First-principles data

[r2SCAN] orthorhombic Rh7Sn3H2 [Cmmm, No. 65]: formation energy = -0.3 eV per atom
[rev-vdW-DF2] monoclinic YCBr [C2/m, No. 12]: ρ = 4.69 g/cm³, formation energy with respect to competing phases = -9 meV per atom, N(E_F) = 0.27 per eV per atom
[r2SCAN] tetragonal Sr2NbO4(102) [I4/mmm, No. 139]: work function φ = 2.6 eV
[r²SCAN+rVV10] B19 MgCd: compression modulus = 53 GPa
[r2SCAN] YRh3Si2 [Imma]: TDDFT absorption depth at 30.4 nm = 14.7 nm, TDDFT absorption depth at 58.4 nm = 11.3 nm, reflectivity at 30.4 nm (TDDFT) = 1.76 %, reflectivity at 58.4 nm (TDDFT) = 9 %, optical penetration depth at 30.4 nm divided by that at 58.4 nm = 1.31
[r²SCAN+U] hexagonal Li2Co3NbO8(10-10) [P6_3mc, No. 186], NM calculation: γ_surf = 1.1 J/m²
[HSE06] monoclinic KYGe2O6 [C2/c, No. 15]: calculated E_g^dir = 5.50 eV, calculated electronic band gap E_g with SOC included = 5.49 eV, ρ = 4.24 g/cm³, formation energy with respect to competing phases = -9 meV per atom
[r2SCAN] rhombohedral PbGeO3 [R-3, No. 148]: electronic dielectric permittivity ε_el (r2SCAN meta-GGA) = 3.74
[HSE06] rhombohedral Ac6IrO12 [R-3, No. 148]: calculated E_g^dir = 2.31 eV, calculated electronic band gap E_g with SOC included = 2.02 eV
[r²SCAN+rVV10] monoclinic Mg4ZnSe5 [P2_1, No. 4], temperature: 300: largest principal value of the r2SCAN BTE lattice thermal conductivity tensor at room temperature = 12.37 W/m·K, isotopically pure average lattice thermal conductivity at room temperature (r2SCAN, BTE) = 12.10 W/m·K, four-phonon contribution to the total scattering rate of heat-carrying phonons at room temperature (BTE, r2SCAN) = 14.8 %, phonon mean-free-path at a normalised accumulated thermal conductivity of 0.5 at room temperature (Peierls–Boltzmann equation, r²SCAN) = 119.9 nm, lattice thermal conductivity κ_a at room temperature from r2SCAN BTE calculations = 11.10 W/m·K, lattice thermal cond. κ_latt ∥ b (T = 300 K, r2SCAN, Boltzmann eq.) = 12.37 W/m·K
[r2SCAN] ScNi2In [Fm-3m], (221) surface, no spin: γ_surf = 1.6 J/m²
[optB86b-vdW] trigonal Ge2Se3 [P-3m1, No. 164]: ρ = 5.72 g/cm³, formation energy with respect to competing phases = 15 meV per atom, N(E_F) = 0.43 per eV per atom
[Boltzmann equation in PET-MAD, on a structure that the potential relaxed and DFT didn't] CdI2-type GeI2 [P-3m1], temperature: 300: MLIP-predicted mean relative line width of the phonon modes at room temperature from the Peierls-Boltzmann equation = 21.30 %
[HSE06] CuAu-ordered GaAlAs2 [P-4m2, No. 115]: calculated band-gap energy = 1.8 eV
[r²SCAN+rVV10] hexagonal YInO3 [P6_3cm, No. 185]: ρ = 6.02 g/cm³, formation energy with respect to competing phases = 4 meV per atom, E_coh per atom = 6.02 eV per atom
[Boltzmann equation in r²SCAN] Ho2C2Te [C2/c]: relative coherence contribution to the lattice thermal conductivity at room temperature (BTE, r2SCAN) = 6.00 %, mean relative phonon linewidth at room temperature (r2SCAN) = 2.7 %
[r2SCAN] orthorhombic Pd3Au2H [Imm2, No. 44]: ρ = 14.15 g/cm³, formation energy with respect to competing phases = 6 meV per atom, N(E_F) = 0.27 per eV per atom
[r2SCAN] Bi12GaO20 [I23]: formation energy = -1.3 eV per atom
[r2SCAN] alpha-CuVO3 [R-3], (0001) surface: valence band maximum below the vacuum level = 5.7 eV
[r2SCAN] Nb5Ir [Cmmm], (110) surface: γ_surf = 2.7 J/m²
[r²SCAN+rVV10] BiMnO3 [Pnma], (001) surface: work function φ = 4.4 eV
[r2SCAN] D019 Zr3Al: magnetic moment per atom = 0.0 μ_B/atom
[HSE06] tetragonal BaCaTi2O6 [I4mm, No. 107]: calculated E_g^dir = 3.67 eV, calculated electronic band gap E_g with SOC included = 3.67 eV, ρ = 4.91 g/cm³, formation energy with respect to competing phases = 40 meV per atom
[r2SCAN] tetragonal Cu2GaAlS4 [I-4, No. 82]: volume = 18 A^3/atom
[HSE06] tetragonal Sr3Ag2O5 [I-4m2, No. 119]: magnetic moment per atom = 0.0 μ_B/atom
[r2SCAN] triclinic Bi3SbO7(110) [P-1, No. 2] (remark: may be polar): γ_surf = 0.7 J/m²
[r2SCAN] CuFeCr4Se8 [F-43m]: phonon mean-free-path at a normalised accumulated thermal conductivity of 0.5 at room temperature (Peierls–Boltzmann equation, r²SCAN) = 148.8 nm, four-phonon contribution to the total scattering rate of heat-carrying phonons at room temperature (BTE, r2SCAN) = 5.6 %
[vdW-DF-cx] orthorhombic BiInSeS2 [Pnma, No. 62]: calculated E_g^dir = 1.28 eV
[an optimally tuned hybrid (PBE-based, with a spin-orbit correction)] monoclinic GaPSe2S2 [P2_1/c, No. 14]: excess of the minimum direct energy gap over E_g as predicted by the optimally tuned hybrid = 0.01 eV
[r²SCAN+rVV10] Sc2Ge2O7 [Fd-3m], (211) surface (remark: may be polar): γ_surf = 2.3 J/m²
[r2SCAN] AgHgTeF [Pmma], (211) surface (remark: perhaps lowered by a distortion): γ_surf = 0.1 J/m²
[r²SCANh] hexagonal Cs3VF8 [P6_3mc, No. 186]: volume = 19 A^3/atom